Calculated properties

DFT (r2SCAN) gives RbKC2(010) surface (space group Pnma, no. 62) (film thickness 14.3 Å) an ionization energy of 3.69 eV.

rVV10 gives a sheet of ZrSn2S4Se2 (space group C2/m) (1 layer) an ionization energy of 6.43 eV.

HSE06+D3 predicts that a sheet of WMoS3Se (space group Pmc21, no. 26) (2L) (remark: doubtful) has an ionization energy of 6.14 eV.

hybrid DFT (HSE06) gives Cs5CuSb2(11-20) surface (space group R-3m, no. 166) (film thickness 12.7 Å) an ionization energy of 2.24 eV.

DFT (r2SCAN) predicts that a (11-20) film of HfTe (≈7 Å thick, Te → Se substitution at the outermost Te sites) has an ionization energy of 3.57 eV.

HSE06+D3 predicts that a sheet of Hf2ZrSe4Te2 (space group Cm, no. 8) (layer number N = 1) has an ionization energy of 5.34 eV.

DFT (PBEsol) predicts that the (11-20) surface of HNiOCl (space group P63mc) (6.6 Å film) has an ionization energy of 6.03 eV.

vdW-DF2 predicts that the (001) surface of LuBiO4 (space group P2/c) (5.4 Å film) has an ionization energy of 7.46 eV.

DFT (PBEsol) gives RbK3Na2As2(11-20) surface (space group P3m1, no. 156) (film thickness 10.6 Å) an ionization energy of 2.76 eV.

MS0 predicts that SrCaNI(11-20) surface (space group R-3m, no. 166) (film thickness 9.6 Å) has an ionization energy of 3.29 eV.

mBEEF gives the (100) surface of SrTeF6 (space group C2/m) (8.9 Å film) an ionization energy of 7.90 eV.

vdW-DF3-opt2 gives the (110) surface of SrCaHgP2 (space group Cmc21) (12.3 Å film) an ionization energy of 3.39 eV.

DFT (PBEsol) gives Mg2TaN3(100) surface (space group Cmc21, no. 36) (film thickness 5.1 Å) an ionization energy of 4.63 eV.

DFT (r2SCAN) gives Ga3N2P(11-20) surface (space group P3m1, no. 156) (film thickness 6.8 Å) an ionization energy of 5.39 eV.

DFT (PBEsol) gives alpha-cristobalite GeO2(101) surface (space group P41212, no. 92) (film thickness 4.1 Å) an ionization energy of 8.35 eV.

BEEF-vdW gives Bi3SbTe6(010) surface (space group P21/m, no. 11) (film thickness 8.6 Å) an ionization energy of 5.08 eV.

r2SCAN+D3(BJ) gives a sheet of ZrICl (space group C2/m) (2 layers) an ionization energy of 4.26 eV.

hybrid DFT (HSE06) predicts that Ba2HgO2Br2(010) surface (space group C2/m, no. 12) (film thickness 8.5 Å) has an ionization energy of 6.10 eV.

hybrid DFT (HSE06) predicts that the (11-20) surface of In3Al2N4As (space group R3m) (7.0 Å film) has an ionization energy of 5.24 eV.

hybrid DFT (HSE06) predicts that MgB2C2(001) surface (space group Pnnm, no. 58) (film thickness 8.3 Å) has an ionization energy of 5.44 eV.

HSEsol predicts that a sheet of InGaS2Se (space group Cmc21) (1 layer) has an ionization energy of 7.25 eV.

DFT (PBEsol) predicts that neutral antisite sulfur on the selenium sublattice (S_Se) (next to 1 Pt and 2 Sn) in a sheet of SnPtS2Se2 (calculated in a cell of 36 atoms) (remark: doubtful) has an ionization energy of 5.49 eV.

DFT (PBEsol) predicts that rutile HfO2(001) surface (space group P42/mnm, no. 136) (film thickness 8.0 Å) has an ionization energy of 5.23 eV.

DFT-LDA predicts that PbCd2ZnSe4(010) surface (space group Cm, no. 8) (film thickness 6.4 Å) has an ionization energy of 5.40 eV.

DFT (PBEsol) gives Li2HCl(11-20) surface (space group R-3m, no. 166) (film thickness 8.3 Å) an ionization energy of 5.22 eV.

LAK gives HfZr2SiC4(11-20) surface (space group P3m1, no. 156) (film thickness 8.6 Å) an ionization energy of 3.44 eV.

hybrid DFT (HSE06) gives a sheet of SiBiTe3 an ionization energy of 5.76 eV.

DFT (r2SCAN) gives the (010) surface of CdHgSe2 (space group Cm) (4.3 Å film) an ionization energy of 5.75 eV.

MS1 predicts that the (010) surface of NaAlSe2 (space group C2/c) (13.2 Å film) has an ionization energy of 6.16 eV.

MS0 gives BiAlTe3(010) surface (space group P21/m, no. 11) (film thickness 12.4 Å) an ionization energy of 5.22 eV.

hybrid DFT (HSE06) gives the (010) surface of MgPdF4 (space group Cmmm) (6.7 Å film) an ionization energy of 8.35 eV.

r2SCAN+D3(BJ) gives a sheet of beta-As2Te3 (layer number N = 1) an ionization energy of 4.96 eV.